ordered Mg₀.₂Zn₀.₈O in R3̄m, -0.5% biaxial strain parallel to (0001) by DFT-r2SCAN -> atomic volume 9.6 A^3/atom
alpha-manganese monotelluride by SevenNet-l3i5 (machine-learned potential) (remark: not the ground state) -> formation energy -0.13 eV/atom [experiment: formation enthalpy -26.6 kcal/mol (298 K, calorimetry)]
ordered Ga₀.₂₅Al₀.₇₅P₀.₂₅As₀.₇₅ in Cm, ε_[010] = +1.6%, uniaxial by DFT-PBE -> lattice constant a 13.29 angstrom, lattice parameter b 4.082 angstrom, c-axis length 6.916 angstrom, volumetric mass density 3.657 g cm⁻³, mean NN distance 2.438 angstrom, smallest first-neighbour distance of phosphorus 2.393 angstrom
Cs2Sb2Co2O7 in C2/m by PBE+U -> formation energy -1.66 eV/atom
ZrSrO₂S in P4/mmm by DFT-PBEsol -> lowest optical-branch frequency at the BZ center (negative for an imaginary mode) -170.0 cm⁻¹, mean clamped-ion dielectric constant 5.785, long-wavelength index of refraction (isotropic average) 2.405, linear birefringence (e-ray index minus o-ray index) 0.042
BaTeF₆ in Fdd2, ε = +2% along [010], all other strain components zero by DFT-r2SCAN (remark: doubtful) -> direction-averaged hole mass mh (harmonic mean) 4.864 m0
Zr₂HfSiO₈ in P2/m, lattice parameters set to HfZr₂TiO₈ values by DFT-PBEsol -> electron band mass 0.88 m0
Hf2TaC3 in I4/mmm by PET-OMat-S (machine-learned potential) -> formation energy -0.91 eV/atom
RuNiSi2 in P4/mmm, at 3 GPa by DFT-r2SCAN -> density of states N(E) averaged over approximately EF ± 0.2 eV 0.283 states/eV per atom, mean Fermi velocity ⟨vF⟩ 5.260 10⁵ m/s
ScYO₃ (scandium yttrium oxide) in P3m1 by SevenNet-l3i5 (machine-learned potential) -> formation energy -3.44 eV/atom
BiVS4 in P2/m by PBE+D3(BJ) -> atomic volume 20.2 A^3/atom
NiRh2 in I4/mmm by MACE-MPA-0 (machine-learned potential) -> c44 143.5 GPa, ν_VRH 0.300, longitudinal sound speed in the polycrystalline material 5.951 km s⁻¹, polycrystalline transverse sound velocity 3.181 km s⁻¹, ΘD (elastic) 446.8 K
ordered ZrSSe₀.₅Te₀.₅, free-standing 2D crystal by DFT-PBE -> ionization potential 5.61 eV
Cu-Ru compound CuRu in Pm3̄m, lattice parameters set to TiRu values by DFT-PBEsol -> density of states N(E) averaged over approximately EF ± 0.2 eV 1.560 states/eV per atom, mean Fermi velocity ⟨vF⟩ 3.195 10⁵ m/s, maximum site-projected spin moment 0.000 μB
Ga₄Al₃As₇ (gallium aluminum arsenide) in R3m, R3m-type order, 14% pairs of dissimilar atoms by DFT-PBEsol -> formation energy -0.36 eV/atom
zirconium(IV) telluride in P3̄m1 by PBE+D3(BJ) -> density of states N(E) averaged over approximately EF ± 0.2 eV 0.336 states/eV per atom, mean Fermi velocity ⟨vF⟩ 5.392 10⁵ m/s